At the HSE03 level, Al4GaB7N12 (space group P3m1) shows a calculated band gap of 3.83 eV.